Crystal, Space group, Functional, Remark, Mixing energy relative to Ba5Bi2O2 and Ca5Bi2O2 in the P4/mmm structure [meV/atom]
Ba2Bi2Ca3O2, #115, r²SCAN, doubtful: the cell and its end members may not have kept one structure, 68.03
BaCa4Bi2O2, Pmm2, HSE06, doubtful: the cell and its end members may not have kept one structure, 50.49